crystal  symmetry  system  method  remark  result
carborundum  #216  Ga_Si at the Si core of the 90° Shockley partial dislocation, Burgers vector 1/6⟨112⟩, line along ⟨110⟩, glide plane (111), core structure: glide set, with the double-period reconstruction, one defect per 12.3 Å of line  r²SCAN  -  Ga nearest-neighbour distance at the dislocation core (q = +1) 1.92 Å; Löwdin charge on Ga at the dislocation core in charge state +1 0.57 e; core-centre distance of the minimum-energy site, charge +1 0.8 Å; percentage excess in Voronoi volume, in the pristine core, at its preferred site in charge state +1 11.7 %
Au on Si's site with added H near the HfO₂/SiO₂/Si₀.₇₅Ge₀.₂₅(001) interface, with Si₀.₇₅Ge₀.₂₅ strained to Si  -  3.0 Å into Si₀.₇₅Ge₀.₂₅ from interface 1 (top (001) face of Si₀.₇₅Ge₀.₂₅, in contact with SiO₂)  TASK  one site in one model; one charge is only metastable; not checked against measurements  defect transition level (+1/0) above E_V of Si₀.₇₅Ge₀.₂₅ -0.35 eV; defect transition level (-1/-2) above E_V of Si₀.₇₅Ge₀.₂₅ 1.01 eV
a-InGaZnO (In:Ga:Zn = 3:2:1)  -  In atom (bonded to 5 O; 2.92 Å from the defect) at an O vacancy holding two H (charge 0; as two H on metals; the missing O was bonded to 3 In and 1 Ga; nearest metals In at 2.1 Å, Ga at 2.2 Å, In at 2.4 Å, In at 2.4 Å and Ga at 3.7 Å)  r²SCAN  not checked against measurements; a learned potential made the glass; with the core hole its sign may differ  In 1s binding energy shift without final-state effects, relative to the In average in the defect-free film -0.25 eV; defect-induced initial-state shift in the In 1s binding energy of the same atom -0.13 eV
amorphous Ga-Zn oxide (Ga:Zn = 1:2)  -  Ga atom (bonded to 4 O; 2.90 Å from the defect) at an O vacancy holding two H (charge +2; as one H on metal and a hydroxyl; the missing O was bonded to 2 Ga and 1 Zn; nearest metals Ga at 1.9 Å, Ga at 1.9 Å, Ga at 2.9 Å, Zn at 3.0 Å and Zn at 3.3 Å)  r²SCAN  not checked against measurements; a learned potential made the glass; without the cell's charged background, about 0.2 eV higher per unit of positive charge; with the core hole its sign may differ  Ga 1s binding energy shift without final-state effects, relative to the Ga average in the defect-free film 0.86 eV; defect-induced initial-state shift in the Ga 1s binding energy of the same atom 0.51 eV
threefold-coordinated Si atom with one dangling bond and three Si neighbours, near the interface between SiO₂ and Si(001)  -  0.7 Å into the Si from interface 2, total charge +1, reaction: Si-H → bare Si + H in a nearby bond  HSE06 + transition-state theory with a kT/h prefactor  one path at one site in one model; the products have a lower arrangement; this method missed its lab check  log10 k_−1 (k_−1 in s⁻¹, reverse step, ZPE-corrected) at 125 °C 9.5; log10 k_−1 (k_−1 in s⁻¹, reverse step, ZPE-corrected) at 400 °C 11.1
monoclinic zirconium(IV) oxide  -  Mg substitutional on Zr complexed with a Sc substitutional on Zr (MgZr–ScZr), net charge -1 e  r²SCAN  -  q_Bader(Zr) for one atom 4.6 Å from the defect center 2.65 e
amorphous In-Ga-Zn oxide (In:Ga:Zn = 2:3:1)  -  O atom (bonded to 1 In and 2 Ga; to 1 In and 3 Ga without the defect; 3.68 Å from the defect) at an O vacancy holding two H (charge +2; as one H on metal and a hydroxyl; the missing O was bonded to 2 In and 2 Ga; nearest metals Ga at 1.9 Å, Ga at 2.4 Å, In at 2.5 Å, In at 3.0 Å and In at 3.4 Å)  r²SCAN  such values missed their lab check; a learned potential made the glass  nuclear quadrupole coupling constant C_Q of ¹⁷O 5.00 MHz; quadrupolar asymmetry 0.22
gaseous Ir(C4H6)  -  name: (butadiene)iridium  binary-encounter-Bethe (BEB) theory on G0W0 levels//ωB97X-D3(BJ)  not checked against measurements  peak total electron-impact ionisation cross-section 19.4 Å²; electron energy at which the ionization cross section peaks 67 eV
excess Ag atom in non-crystalline Al₃O₃N  -  E_F = (E_VBM + E_CBM)/2  HSE06 on r2SCAN geometries  not checked against measurements; a learned potential made the glass  charge state with the lowest formation energy 1 e
bare (010) face of beta-Ga₂O₃  -  surface Ga atom (bonded to 4 O; 0.7 Å below the adsorbate-free surface's top heavy atom) beside intact adsorbed MoF6, surface coverage 0.73 nm⁻²  HSE06 ΔSCF on r2SCAN+rVV10 geometries  its lab check passed, but had no case like this; the surface is metastable, as it has a lower form; partly dissociated, with a bond stretched by over 18%; at best metastable, as a reacted form is lower; a bond of the surface opens  Ga 2p3/2 CLS relative to the substrate component 0.50 eV
Si on N's site with added H near the interface of Si3N4 on the polar faces of GaN  -  3.9 Å from the Si₃N₄/Ga-face GaN(0001) interface (interface 1), on the GaN side  HSE06  one site in one model; its depth differs with its charge  net spin moment, q = +1 1 μB; max. Hirshfeld spin per atom (Si, q = +1) 0.18 μB
θ-TaN(0001), with a full layer of NH in the places of the next N  -  reaction N-TaCl4* + H → N-TaCl3* + HCl (ligand's removal by a hydrogen atom; following N-H* + TaCl5 → N-TaCl4* + HCl; the grafted Ta is bonded to one N of the surface), cell cross-section 0.89 nm² parallel to the surface  rev-vdW-DF2//r2SCAN+rVV10  not checked against measurements; its electronic state is in doubt  binding energy before reaction (negative if bound) -0.16 eV